Simulation summary

At the DFT-r2SCAN level, fcc Cu Σ9 (221)[1$\bar{1}$0] symmetrical tilt grain boundary with F impurity (Cu substitutional site, 1.4 Å off the boundary plane, 1 solute/0.77 nm²) (remark: this method missed its lab check) shows an E$_{seg}$ relative to a substitutional site in bulk Cu (negative if bound) of -0.53 eV. According to PBE0-D3(BJ)//ωB97X-D3(BJ), the reactant complex of the gas-phase ligand exchange Ir(EtCp)(chd) + AlH3 → IrH(chd) + AlH2(EtCp) (singlet; chd: 1,3-cyclohexadiene) (remark: not checked against measurements) has an enthalpy relative to the separated reactants at 298 K of -56.6 kJ mol⁻¹. According to rev-vdW-DF2, the reaction NH* + O* → OH* + N* on Al-terminated θ-CuAl2(001) (remark: not checked against measurements) has a ΔE of reaction with adsorbates at infinite separation of 1.29 eV. According to r2SCAN+rVV10, a free-standing (011) film of 5 cation layers cut from polar orthorhombic (Pca21) Hf0.5Zr0.5O2 (polar axis c, Hf and Zr in alternate planes, bare) (remark: not checked against measurements) has a parent bulk phase energy with the monoclinic (P21/c) bulk set to zero of 38.7 meV per cation. According to DFT-PBEsol, polar o-ZrO$_{2}$ with 6.25% of the cations replaced by Si (single-domain (001) epitaxial film at -2% in-plane biaxial strain, single Zr$_{30}$Si$_{2}$O$_{64}$ SQS, 1 ∥ long axis, 3 ∥ polarization defined relative to the fluorite phase) (remark: not checked against measurements) has a piezoelectric stress coefficient e$_{31}$ of -1.44 C/m2, a piezoelectric stress coefficient e$_{32}$ of -2.71 C/m2, a piezoelectric stress coefficient e$_{15}$ of -0.20 C/m2 and a piezoelectric stress coefficient e$_{24}$ of 1.19 C/m2. According to DFT-r2SCAN, a dangling bond on an N atom bonded to three Ga, near Si$_{3}$N$_{4}$/polar-GaN interfaces (1.0 Å into the GaN from interface 2, the N face, (000-1), of GaN against Si3N4, total charge 0, reaction: among the atoms of N• + H2, a step that breaks N-Si and forms N-H and Si-N) (remark: one path at one site in one model; a more direct path may be much lower; not checked against measurements) has a forward reaction barrier of 1.07 eV. According to transition-state theory on optB88-vdW//r2SCAN+rVV10, the reaction Si2Cl6 → Si2Cl5* + Cl* at a full inhibitor layer of butanethiol (bound by BuSH → C4H9* + S* + ½ H2; 2.7 per nm²) on bare tungsten(110) (at a gas pressure of 10 Pa, in a 1.48 nm² simulation cell) (remark: not checked against measurements; an unconfirmed saddle; the product can fall back, so it assumes a further step that takes 1 s; with estimated vibrations) has a log10 of the site-normalized net reaction rate in s⁻¹ at 250 °C, with competing channels neglected of -9.1, a log10 of the site-normalized net reaction rate in s⁻¹ at 400 °C, with competing channels neglected of -10.1 and a log10 of the site-normalized net reaction rate in s⁻¹ at 550 °C, with competing channels neglected of -10.8. At the ωB97M-V//r2SCAN+rVV10 level, HNEtMe adsorbed on amorphous SiO2 with 4.1 OH per nm² (not dissociated, surface concentration 0.69E14 cm-2) (remark: the same calculation in r2SCAN+rVV10 missed its lab check; one small patch, and a learned potential made the glass; the surface is metastable, as it has a lower form; at best metastable, as a reacted form is lower in r2SCAN+rVV10) shows an adsorption energy (negative if bound) of -1.02 eV. At the r2SCAN on PBEsol geometries level, antisite disorder in RhSi (space group Pnma) (long-range order parameter 0.76, where 1 is ordered and 0 random) (remark: the lattice partly rebuilt itself on relaxing; a cell changed shape, which a film might not allow) shows an estimated relative weight of Si states in the Fermi-level PDOS of 12 % and an estimated relative weight of Rh states in the Fermi-level PDOS of 88 %. At the transition-state theory on ωB97M(2)//PBE0-D3(BJ) level, the gas-phase reaction BBr3 + H2S → BBr2(SH) + HBr (remark: not checked against measurements; the barrier from the reactants' complex may be much higher) shows a log10 of the pseudo-first-order rate constant in s⁻¹ at 100 Pa of co-reactant and 200 °C of -5.9, a log10 of the pseudo-first-order rate constant in s⁻¹ at 100 Pa of co-reactant and 300 °C of -4.4 and a log10 of the pseudo-first-order rate constant in s⁻¹ at 100 Pa of co-reactant and 400 °C of -3.2. At the DFT-HSE06 level, N-vacancy-assisted migration of N-site P in beta-Si$_{3}$N$_{4}$ (path: the lowest for long-range travel along one line, charge +1) (remark: not checked against measurements) shows a migration energy ΔE$_{m}$ of 4.91 eV. At the DFT-PBEsol level, the band of the rock of SiH2 bonded to C and Si (mixed with the motion of the slab's own bonds; one mode per cell) at the reacting site after the step SiH3CH3(g) → SiH2CH3* + H* (at the two atoms of one dimer (bare Si and bare Si)) on clean (2 × 1) Si(001) surface (cell area 2.4 nm²) (remark: not checked against measurements; the product may have lower forms) shows an IR band intensity per simulation cell (electric field along the surface normal) of 0.3 km/mol.